K2YRuO6 (Fm-3m) / PET-OMAD-S (machine-learned potential) / isotropic aggregate V_P 6.815 km s⁻¹ / polycrystalline shear wave velocity 3.804 km s⁻¹ / elastic-constant Debye temperature T_D 527.1 K
MnCu2Ga (No. 123) / PBEsol (remark: not the ground state) / isotropic aggregate V_P 5.263 km s⁻¹ / polycrystalline shear wave velocity 2.800 km s⁻¹ / elastic-constant Debye temperature T_D 405.4 K
half-Heusler ZrIrAs (F-43m) / PET-OMAD-S (machine-learned potential) / isotropic aggregate V_P 4.521 km s⁻¹ / polycrystalline shear wave velocity 2.117 km s⁻¹ / elastic-constant Debye temperature T_D 266.2 K
Ba2Cd2Cu4ZnHg (No. 21) / PBEsol / isotropic aggregate V_P 3.167 km s⁻¹ / polycrystalline shear wave velocity 1.473 km s⁻¹ / elastic-constant Debye temperature T_D 177.5 K
Ba2FeSbO6 (No. 225) / PET-OMat-S (machine-learned potential) (remark: not the ground state) / isotropic aggregate V_P 5.990 km s⁻¹ / polycrystalline shear wave velocity 3.392 km s⁻¹ / elastic-constant Debye temperature T_D 468.0 K
BaLaPt4 (F-43m) / MACE-MPA-0 (machine-learned potential) / isotropic aggregate V_P 3.421 km s⁻¹ / polycrystalline shear wave velocity 1.606 km s⁻¹ / elastic-constant Debye temperature T_D 194.6 K
Sc4AsSbPBi (No. 10) / PBEsol / isotropic aggregate V_P 4.920 km s⁻¹ / polycrystalline shear wave velocity 2.777 km s⁻¹ / elastic-constant Debye temperature T_D 327.2 K
Nb3Ir (Pm-3n) / PET-OMAD-S (machine-learned potential) / isotropic aggregate V_P 5.227 km s⁻¹ / polycrystalline shear wave velocity 2.701 km s⁻¹ / elastic-constant Debye temperature T_D 352.0 K; vs measured: Debye temperature 409 K (A15)